First-principles data

According to PET-OMat-S (machine-learned potential), tetragonal Mn<sub>6</sub>AlGe in P4/mmm, #123 (remark: not the ground state; doubtful: it relaxed to a cell whose proportions differ from the given one's by over 8%) has a G<sub>Hill</sub> of 70.81 GPa, a Hill-averaged Young's modulus of 183.1 GPa, a C<sub>11</sub> of 288.1 GPa, a C<sub>12</sub> of 23.46 GPa, a C<sub>13</sub> of 130.2 GPa and a C<sub>33</sub> of 181.4 GPa.
At the PET-OMat-S (machine-learned potential) level, tetragonal RuCoNi in I4mm, #107 shows a G<sub>Hill</sub> of 111.6 GPa, a Hill-averaged Young's modulus of 279.4 GPa, a C<sub>11</sub> of 355.9 GPa, a C<sub>12</sub> of 75.03 GPa, a C<sub>13</sub> of 145.5 GPa and a C<sub>33</sub> of 248.6 GPa.
At the PET-OMat-S (machine-learned potential) level, tetragonal ordered Rh<sub>3</sub>Ge<sub>0.5</sub>Si<sub>0.5</sub> in P4/mmm, #123 shows a G<sub>Hill</sub> of 81.88 GPa, a Hill-averaged Young's modulus of 218.8 GPa, a C<sub>11</sub> of 290.7 GPa, a C<sub>12</sub> of 178.1 GPa, a C<sub>13</sub> of 194.7 GPa and a C<sub>33</sub> of 287.3 GPa.
At the MACE-MPA-0 (machine-learned potential) level, tetragonal FeCo<sub>4</sub>Ni<sub>3</sub> in P-4m2, #115 shows a G<sub>Hill</sub> of 101.2 GPa, a Hill-averaged Young's modulus of 259.1 GPa, a C<sub>11</sub> of 273.3 GPa, a C<sub>12</sub> of 151.5 GPa, a C<sub>13</sub> of 157.8 GPa and a C<sub>33</sub> of 295.7 GPa.